DFT results

At the rev-vdW-DF2 level, Ge4SSe3 [Pm] (-0.8% biaxial strain in the (001) plane) (remark: doubtful: the k-points may have missed a band edge, or a crossing of bands) shows a conduction-band effective mass of 0.23 m0.

At the DFT-PBE level, CoCuSi2 [Pmn21] (on the lattice of CoCuGe2) shows a density of states within about 0.2 eV of the Fermi energy of 0.474 states/eV per atom.

According to r²SCAN0, sodium vanadium oxide (Na2VO3) [Cmc21] has a magnetization M of 0.17 μ_B/atom.

According to DFT-r2SCAN, tantalum titanium vanadium oxide (TaTiV2O8) [Cm] (remark: doubtful: it includes the strain energy of another functional's geometry) has an enthalpy of formation of -2.92 eV atom⁻¹.

At the DFT-PBEsol level, CuAl2-type In2Ag (+3.6% (100) biaxial strain) shows a density of states within about 0.2 eV of the Fermi energy of 0.370 states/eV per atom and a half-trace of the in-plane stress tensor (compression negative) of 2.615 GPa.

At the PET-OMAD-S (machine-learned potential) level, tetragonal spinel NbZnLiO4 (uniaxial [001] strain of -0.8%) shows an energy relative to the unstrained structure of 0.199 meV/atom and a uniaxial normal stress (compression negative) of -0.702 GPa.

At the DFT-r2SCAN level, an atomically thin sheet of SnGeRhVTe6 (biaxial strain ε∥ = +4.8%) shows a magnetization M of 0.20 μ_B/atom.

According to PET-MAD-S 1.6+D3(BJ) (machine-learned potential), tungsten molybdenum selenide (WMoSe4) [P-6m2] (-1.5% (0001) biaxial strain) (remark: without LO-TO splitting) has a highest optical phonon frequency at Γ of 361 cm-1.